First-principles data

* (111) face of bare iridium, ordered monolayer of the amine C8H19N (R-NH2 → RNH2*, R = octyl), 3.93 molecules per nm², 1 per cell: rev-vdW-DF2 (remark: this kind of calculation missed its lab check; such changes were mostly too negative) work function change upon coating -3.11 eV